According to HSE06, a Si atom (bonded to 4 C at 1.88 to 1.91 Å; 4.5 Å from the defect's centre; 6.8 Å into the 4H-SiC from the interface) at interstitial H (charge +1; 4.8 Å into the 4H-SiC from the interface) in a stack of 4H-SiC(11$\bar{2}$0) surface covered with nitrided SiO$_2$ (remark: one small model of the interface) has a ground-state IAO charge of Si of 1.05 e.
At the HSE06 level, a Si atom (bonded to 3 O at 1.61 to 1.63 Å and 1 Si at 2.33 Å; 1.2 Å from the defect's centre; 2.3 Å into the amorphous SiO2 from the interface) at an O vacancy (charge 0; 2.5 Å into the amorphous SiO2 from the interface) in a stack of SiO$_2$ on (111) silicon (remark: one small model of the interface) shows a ground-state IAO charge of Si of 1.39 e.
At the HSE06 level, a Si atom (bonded to 3 O at 1.67 to 1.71 Å; 2.2 Å from the defect's centre; 0.9 Å into the amorphous SiO2 from the interface) at an O vacancy with added 2 H (charge -2; 1.1 Å into the amorphous HfO2 from the interface) in a stack of amorphous HfO$_2$/amorphous SiO$_2$ heterostructure (remark: one small model of the interface) shows a ground-state IAO charge of Si of 1.08 e.